DFT results

Q: What does r²SCAN+rVV10 give for a top Y atom (originally bonded to 5 O) carrying 3 Cl and 1 NH3 (the surface has 3 H on its O atoms) on clean Y2O3(111) surface of the bixbyite phase (surface unit cell of 1.94 nm²) (remark: a state may be metastable)?
A: The Bader charge on Y is 2.19 e, the net Bader charge of all ligands is -2.40 e, the outward shift of the Y atom is 0.81 Å and the shortest Y-surface bond distance, d_min is 2.15 Å.